Computed values

[r2SCAN] H at an interstitial site in amorphous In-Zn oxide (In:Zn = 2:1 at. ratio), charge +1, as a hydroxyl whose O is bonded to Zn at 2.14 Å, In at 2.17 Å, In at 2.22 Å, with the next O 2.07 Å from H (remark: a learned potential made the glass; this method's wavenumbers just missed their lab check): harmonic vibrational frequency of the O-H stretch = 3475 cm⁻¹, r(O–H) = 0.980 Å, Bader charge on H = 0.61 e
[r2SCAN ΔSCF on HSE06 geometries] bilayer of a-La2O3 on top of a-SiO2, O atom (bonded to 2 Si at 1.63 Å with an angle of 155°; 1.0 Å into the amorphous SiO2 from the interface) in a stack (remark: atoms' shifts narrowly missed their lab check; one small model of the interface; includes this model's interface dipole): O 1s BE shift (reference: mean peak position inside the amorphous La2O3 film) = 3.54 eV
[transition-state theory on optB88-vdW//r2SCAN+rVV10] SiOCH, modeled as methylated amorphous SiO2 with 2.8 Si-CH3 and 1.4 OH per nm², reaction Ru(dmbd)(CO)3 → Ru(dmbd)(CO)2* + CO (Ru(dmbd)(CO)3 = tricarbonyl(2,3-dimethylbutadiene)ruthenium) at a full inhibitor layer of acetic acid (bound by AcOH + OH* → C2H3O2* + H2O; 0.7 per nm²), 1.45 nm² cell, gas at 10 Pa (remark: not checked against measurements; an unconfirmed saddle; one patch of a glass that a learned potential made; the slab may have a lower form; with estimated vibrations): log10 of the net turnover frequency in s⁻¹ at 150 °C, neglecting competing reactions = -11.7, log10 of the net turnover frequency in s⁻¹ at 250 °C, neglecting competing reactions = -9.8, log10 of the net turnover frequency in s⁻¹ at 350 °C, neglecting competing reactions = -8.5
[optB88-vdW//r2SCAN+rVV10] bare molybdenum(110), reaction HfCl4 → HfCl3* + Cl* at a full inhibitor layer of (dimethylamino)trimethylsilane (bound by SiMe3(NMe2) → SiC5H14N* + ½ H2; 2.0 per nm²), 1.54 nm² cell (remark: not checked against measurements; other bonds change too; the inhibitors move aside, over an unknown barrier; the top may be a constrained point on the way into the layer): E_TS − E(separated reactants) = -0.29 eV, shift of the transition-state energy by the inhibitor, inhibited less uninhibited surface, each at its best site = 2.47 eV
[scalar-relativistic MP2] B + I system (two neutral atoms in free space), lowest electronic state found, classical scattering by the repulsive part of the potential, by centre-of-mass energy (remark: not checked against measurements): transport cross section at 100 eV = 2.94 Å², transport cross section at 300 eV = 1.60 Å², transport cross section at 1000 eV = 0.725 Å², transport cross section at 3000 eV = 0.303 Å²
[PBEsol] MgO:Be (rock salt, 1 Be_Mg in 16 f.u.), (111) film clamped to the lattice of VN, space group Cm, pseudocubic axes a ≤ b ≤ c, single domain at 0 K and fixed strain (remark: the same calculation in r2SCAN+rVV10 missed its lab check; r2SCAN+rVV10 misses the rise in permittivity seen in real (Be,Mg)O films): static relative permittivity ε_r (lowest principal value) = 9.25, intermediate principal static relative permittivity = 9.40, largest principal static dielectric constant = 10.5
[r2SCAN on HSE06 geometries] monoclinic zirconia (P21/c, No. 14), complex of an O vacancy and a Zr vacancy (VO–VZr), charge -3, spin 1/2, on the O site with 3 Zr at a mean 2.09 Å, about C1 symmetry, nucleus: Zr with 6 O at 2.04 to 2.26 Å, with the most spin: Voronoi spin population of the atom = 0.391 electrons
[r2SCAN-D4//ωB97X-D3(BJ)] gas-phase dissociative electron attachment e⁻ + SiH(NMe2)3 → SiH(NMe2)2 + NMe2⁻ (remark: not checked against measurements): thermochemical onset at 0 K = 3.34 eV